First-principles data

CuAs3O8 (C2/m) | r²SCAN + SOC (remark: The undoped crystal's own electrons and holes change the coefficient by 10 μV/K or more up to 10²⁰ per cm³ at 300 K, up to 10²¹ at 600 K and up to 10²¹ at 900 K, and the second set's often at heavier doping and lower temperature too. Those values, of which some even have their sign reversed, hang on the gap, and on giving electrons and holes the same relaxation time. r2SCAN usually makes a gap too narrow. HSE06 gives these bands a gap of 0.96 eV; The holes are so heavy that they may hop rather than move in bands, which the calculation assumes) | relaxation-time-normalized electrical conductivity of the undoped crystal along its most conductive axis at 300 K: 1.0 ×10¹⁸ per Ω m s | relaxation-time-normalized electrical conductivity of the undoped crystal along its most conductive axis at 600 K: 7.0 ×10¹⁸ per Ω m s | relaxation-time-normalized electrical conductivity of the undoped crystal along its most conductive axis at 900 K: 16 ×10¹⁸ per Ω m s | second-highest principal conductivity over scattering time at 300 K without doping: 0.67 ×10¹⁸ per Ω m s | second-highest principal conductivity over scattering time at 600 K without doping: 4.2 ×10¹⁸ per Ω m s | second-highest principal conductivity over scattering time at 900 K without doping: 8.7 ×10¹⁸ per Ω m s